DFT results

1. BaZrO₃(110) surface [I4/mcm], top layer ZrO₂, then BaO, from the bulk band edges: HSE06 E_vac − E_CBM 1.60 eV
2. Ba₂HfS₄(101) surface [I4/mmm], top layer half a layer of S, then Ba, from the bulk band edges: r2SCAN+rVV10 E_vac − E_CBM 3.76 eV
3. AgGaSeS [Cc], (010) surface, ending in AgSe over Ga, from the bulk band edges: HSE06 E_vac − E_CBM 4.41 eV
4. NiP2O6 [C2/c], (001) surface, ending in half a plane of O over half a plane of Ni, P, O, half a plane of O and O, from the bulk band edges: r2SCAN+U E_vac − E_CBM 4.35 eV
5. Ag₂MgSiTe₄(001) surface [I-42m], top layer half a layer of Ag, then 2 Te, from the bulk band edges: r2SCAN+rVV10 E_vac − E_CBM 3.89 eV
6. FeNbO₄(100) surface [C2/m], top layer O, then Nb, from the bulk band edges: r2SCAN+U E_vac − E_CBM 6.77 eV
7. V₂Fe₃Ge₂(10-11) surface [R3m], top layer Ge, then Fe, V, Fe, Ge and Fe, from the bulk band edges: HSE06 E_vac − E_CBM 3.68 eV
8. CsTiF₄(100) surface [P4/nmm], top layer CsF, then F, from the bulk band edges: HSE06 E_vac − E_CBM 0.07 eV